Computed values

Formula & Symmetry & System & Functional & Remark & Result \\
\hline
Sc5Rh2In4 & Pbam & r2SCAN structure, axes c < a < b & LAK & - & ballistic conductance per unit area across the (111) plane 0.414 ×10¹⁵ S/m² \\
aurostibite (AuSb$_2$) & - & r2SCAN-optimized geometry & LAK & - & ballistic conductance per unit area across the (001) plane 0.478 ×10¹⁵ S/m²; ballistic conductance per unit area across the (110) plane 0.435 ×10¹⁵ S/m²; ballistic conductance per unit area across the (111) plane 0.441 ×10¹⁵ S/m² \\
BaBi$_3$ & No. 221 & r2SCAN-optimized geometry & r²SCAN with spin–orbit coupling & without dispersion, so weakly bound layers or chains may lie too far apart; the lattice has imaginary phonons at 295 K in one or more functionals & ballistic conductance per unit area across the (001) plane 0.405 ×10¹⁵ S/m²; ballistic conductance per unit area across the (110) plane 0.407 ×10¹⁵ S/m²; ballistic conductance per unit area across the (111) plane 0.416 ×10¹⁵ S/m² \\
Mg$_2$Hg & No. 62 & r2SCAN-relaxed structure, b < a < c & DFT (PBEsol) & - & ballistic conductance per unit area across the (111) plane 0.630 ×10¹⁵ S/m² \\